Computed values

Crystal & System & Functional & Remark & Result \\
\hline
dissociation of adsorbed cyclo[CH(SiI$_2$)CHCHCHCH] into adsorbed Cp and adsorbed SiI$_2$ on Ni/Si-terminated NiSi(010), with axes b < a < c & - & harmonic transition-state theory on r²SCAN+rVV10//rev-vdW-DF2 & the same calculation in rev-vdW-DF2 missed its lab check on barriers; the barrier may be far too high, as the path may not begin at the reactant's lowest pose & log10 of the backward rate constant in s⁻¹ (300 °C, per site at unit coverages) 0.1 \\
CuAl$_2$(001) surface reaction AlH(CH$_3$)$_2$* → Al(CH$_3$)$_2$* + H* (θ phase, Al-terminated slab, 6.8 at./nm² of preadsorbed I) & in-plane cell area 1.46 nm² & harmonic transition-state theory on r²SCAN+rVV10//rev-vdW-DF2 & the same calculation in rev-vdW-DF2 missed its lab check on clean surfaces' barriers; the surface itself rearranges; the layer rearranges into a higher form than its reference, and a lower one may exist & log10 of the backward rate constant in s⁻¹ (300 °C, per site at unit coverages) 0.0 \\
H$_2$_ads → 2 H_ads on Mo(321) (N(CH$_3$)$_2$ precoverage = 3.6 nm⁻²) & in-plane cell area 1.11 nm² & harmonic transition-state theory on RPBE//rev-vdW-DF2 & - & log10 of the backward rate constant in s⁻¹ (300 °C, per site at unit coverages) 2.3; log10 of the reaction probability per collision from the gas (300 °C, if the layer doesn't block it) -1.4 \\
*N$_2$O → *NO + *N on CO*-precovered Ir(111), 7.8 CO* nm⁻² & in-plane cell area 1.03 nm² & harmonic transition-state theory on optB88-vdW//rev-vdW-DF2 & the same calculation in rev-vdW-DF2 missed its lab check on clean surfaces' barriers; the barrier may be too high, as the path starts above the reactants' lowest state; the layer rearranges into a higher form than its reference, and a lower one may exist & log10 of the backward rate constant in s⁻¹ (300 °C, per site at unit coverages) 1.0; log10 of the reaction probability per collision from the gas (300 °C, if the layer doesn't block it) -6.8 \\
decomposition of chemisorbed or physisorbed CH$_3$NCH$_2$ to surface-bound CH$_3$NCH and H on Al/Ru-terminated RuAl(110) & - & harmonic transition-state theory on RPBE//rev-vdW-DF2 & - & log10 of the backward rate constant in s⁻¹ (300 °C, per site at unit coverages) 7.3; log10 of the reaction probability per collision from the gas (300 °C) 0.0 \\
reaction Ti(CH3)2Cp2* → Ti(CH2)(CH3)Cp2* + H* on Si/Ti-terminated Ti5Si3(0001) & - & harmonic transition-state theory on rev-vdW-DF2 & this method missed its lab check on barriers; a bond is so stretched that an adsorbate may be little more than its pieces; the program warned about an electronic state; an adsorbate's ring lies on the surface, and has nearly left its metal; only an estimate, as no saddle converged & log10 of the backward rate constant in s⁻¹ (300 °C, per site at unit coverages) -8.8 \\
H transfer to the surface (SiH$_3$Cl* → SiH$_2$Cl* + H*) on the Si-terminated NiSi$_2$(111) slab with a preadsorbed Cl layer of 9.5 atoms nm⁻² & in-plane cell area 1.15 nm² & harmonic transition-state theory on RPBE//rev-vdW-DF2 & the surface itself rearranges; the layer rearranges into a higher form than its reference, and a lower one may exist & log10 of the backward rate constant in s⁻¹ (300 °C, per site at unit coverages) 4.7; log10 of the reaction probability per collision from the gas (300 °C, if the layer doesn't block it) -28.5 \\
Si$_2$H$_6$* → 2 SiH$_3$* on Si-terminated Mo$_3$Si(110) with 7.4 nm⁻² of preadsorbed Br & in-plane cell area 1.35 nm² & harmonic transition-state theory on optB88-vdW//rev-vdW-DF2 & the same calculation in rev-vdW-DF2 missed its lab check on clean surfaces' barriers; the layer rearranges into a higher form than its reference, and a lower one may exist; an adsorbed state may be short-lived; the saddle has no imaginary mode on a rigid slab; the saddle is mainly another motion than the bond's breaking & log10 of the backward rate constant in s⁻¹ (300 °C, per site at unit coverages) -9.5 \\
AlH(CH$_3$)$_2$* → Al(CH$_3$)$_2$* + H* on Al/Co-terminated CoAl(110) with 6.6 preadsorbed CH$_3$ per nm² & in-plane cell area 0.91 nm² & harmonic transition-state theory on optB88-vdW//rev-vdW-DF2 & the same calculation in rev-vdW-DF2 missed its lab check on clean surfaces' barriers; the layer rearranges into a higher form than its reference, and a lower one may exist; an adsorbed state may be short-lived & log10 of the backward rate constant in s⁻¹ (300 °C, per site at unit coverages) 11.9 \\
decomposition of chemisorbed or physisorbed CHN(CH)CHCHN to surface-bound CHN(C)CHCHN and H on Co/Si-terminated CoSi$_2$(110) & - & harmonic transition-state theory on rev-vdW-DF2 & this method missed its lab check on barriers; the surface itself rearranges & log10 of the backward rate constant in s⁻¹ (300 °C, per site at unit coverages) 7.4 \\
H$_2$(ad) → 2 H(ad) on the MeCp-precovered Ru(0001) surface, 2.5 MeCp per nm² & in-plane cell area 1.59 nm² & harmonic transition-state theory on optB88-vdW//rev-vdW-DF2 & the same calculation in rev-vdW-DF2 missed its lab check on clean surfaces' barriers & log10 of the backward rate constant in s⁻¹ (300 °C, per site at unit coverages) 6.5; log10 of the reaction probability per collision from the gas (300 °C, if the layer doesn't block it) -0.1 \\
the reaction SiI2N(CH3)2* → N(CH3)2* + SiI2* on Si/Ti-terminated C54-TiSi2(131) (axes a < b < c) & - & harmonic transition-state theory on r²SCAN+rVV10//rev-vdW-DF2 & the same calculation in rev-vdW-DF2 missed its lab check on barriers; further bonds break past the saddle & log10 of the backward rate constant in s⁻¹ (300 °C, per site at unit coverages) 7.1 \\
reaction Si2H6* → 2 SiH3* on Co/Si-terminated CoSi(100) precovered with 1.9 (Cp) per nm² & in-plane cell area 1.56 nm² & harmonic transition-state theory on RPBE//rev-vdW-DF2 & - & log10 of the backward rate constant in s⁻¹ (300 °C, per site at unit coverages) 4.9; log10 of the reaction probability per collision from the gas (300 °C, if the layer doesn't block it) -0.4 \\
SiH$_2$Cl$_2$* → SiHCl$_2$* + H* on Si-terminated PtSi(011) (b < a < c) with 17.7 Pt nm⁻² preadsorbed & in-plane cell area 1.58 nm² & harmonic transition-state theory on optB88-vdW//rev-vdW-DF2 & the same calculation in rev-vdW-DF2 missed its lab check on clean surfaces' barriers; an adsorbed state may be short-lived & log10 of the backward rate constant in s⁻¹ (300 °C, per site at unit coverages) 2.1 \\
the reaction Si3H8* → SiH3SiH2SiH2* + H* on Si-terminated TaSi2(10-12) precovered with 6.5 I per nm² & 1.53 nm² cell & harmonic transition-state theory on rev-vdW-DF2 & this method missed its lab check on clean surfaces' barriers; the surface itself rearranges; an adsorbed state may be short-lived; the search may have missed a lower arrangement of the layer; the barrier may be far too high, as the top wasn't joined to the reactant; no saddle, as the path falls straight to the products; further bonds break past the saddle & log10 of the backward rate constant in s⁻¹ (300 °C, per site at unit coverages) 5.3 \\
reaction Rh(CH2CHCHCH2)(Cp)* + H* → Rh(CH2CHCHCH2)* + CpH* on Rh(100) & - & harmonic transition-state theory on RPBE//rev-vdW-DF2 & the saddle is only one stage's, and another may be higher; DFT didn't follow the whole path & log10 of the backward rate constant in s⁻¹ (300 °C, per site at unit coverages) 3.2 \\
Zn(C$_2$H$_5$)Cl* dissociation to Zn(C$_2$H$_5$)* + Cl* at the (111) surface of nickel & - & harmonic transition-state theory on optB88-vdW//rev-vdW-DF2 & the same calculation in rev-vdW-DF2 missed its lab check on barriers; no saddle, as the path falls straight to the products; a reactant or product has no intact minimum & log10 of the backward rate constant in s⁻¹ (300 °C, per site at unit coverages) 8.9 \\
reaction Ta(cyclo[CCHCHCHCH])(Cp)* → Ta(Cp)* + cyclo[CCHCHCHCH]* on N-terminated ε-TaN(10-11) & - & harmonic transition-state theory on r²SCAN+rVV10//rev-vdW-DF2 & the same calculation in rev-vdW-DF2 missed its lab check on barriers; a much lower path may exist & log10 of the backward rate constant in s⁻¹ (300 °C, per site at unit coverages) 0.3 \\
the reaction AlH(CH3)2* → AlH(CH3)* + CH3* on Al-terminated γ-TiAl(110) precovered with 3.7 CH3CH(CH3)O per nm² & 1.37 nm² cell & harmonic transition-state theory on r²SCAN+rVV10//rev-vdW-DF2 & the same calculation in rev-vdW-DF2 missed its lab check on clean surfaces' barriers; the layer rearranges into a higher form than its reference, and a lower one may exist; the search may have missed a lower arrangement of the layer; the barrier may be far too high, as the top wasn't joined to the reactant; no saddle, as the path falls straight to the products; the slab's lower magnetic state isn't used; further bonds break past the saddle & log10 of the backward rate constant in s⁻¹ (300 °C, per site at unit coverages) -0.6 \\
reaction Mo((CH3)3CN)2(N(CH3)2)(NH2)* → Mo((CH3)3CN)2(HN(CH3)2)(NH)* on Mo/N-terminated β-Mo2N(001) & - & harmonic transition-state theory on RPBE//rev-vdW-DF2 & - & log10 of the backward rate constant in s⁻¹ (300 °C) 9.3 \\
reaction ZrCp2Cl* + Al(CH3)3Cl* → Zr(CH3)Cp2Cl* + Al(CH3)2Cl* on Al-terminated D023-ZrAl3(110) & - & harmonic transition-state theory on r²SCAN+rVV10//rev-vdW-DF2 & the same calculation in rev-vdW-DF2 missed its lab check on barriers; only an estimate, as no saddle converged & log10 of the backward rate constant in s⁻¹ (300 °C, per site at unit coverages) 1.3 \\
Br loss from SiBr$_2$I$_2$* to give SiBrI$_2$* and Br* on the Si-terminated (210) facet of HfSi (axis convention b < c < a) & - & harmonic transition-state theory on RPBE//rev-vdW-DF2 & it probably has a faster way to split & log10 of the backward rate constant in s⁻¹ (300 °C, per site at unit coverages) 2.3; log10 of the reaction probability per collision from the gas (300 °C) 0.0 \\
reaction Si3H8* + F* → SiH3SiH2SiH2* + HF* on Si-terminated IrSi(011) (axes b < a < c) precovered with 5.1 F per nm² & in-plane cell area 1.57 nm² & harmonic transition-state theory on optB88-vdW//rev-vdW-DF2 & the same calculation in rev-vdW-DF2 missed its lab check on clean surfaces' barriers; the barrier may be too high, as the path starts above the reactants' lowest state; the layer rearranges into a higher form than its reference, and a lower one may exist; only an estimate, as no saddle converged; further bonds break past the saddle & log10 of the backward rate constant in s⁻¹ (300 °C, per site at unit coverages) -7.0 \\
reaction Hf(NH2)Cp2Cl2* → HfCp2(NH)Cl2* + H* on Hf/N-terminated HfN(100) & - & harmonic transition-state theory on rev-vdW-DF2 & this method missed its lab check on barriers & log10 of the backward rate constant in s⁻¹ (300 °C, per site at unit coverages) 5.1 \\